First-principles data

Q: What does r2SCAN+rVV10 give for Al₆CuNi₃ (Amm2, orthorhombic) (remark: doubtful: it includes the strain energy of another functional's geometry)?
A: The energy of mixing from Ni2Al3 and Cu2Al3 in the I4/mmm structure is 4.490 meV/atom.

Task: estimate the HISS result for C₂HfS₂Sc₃(112̄0) (P3m1, trigonal) (slab thickness = 6.8 Å).
Answer: density of states within about 0.2 eV of the Fermi level 0.212 states/eV per atom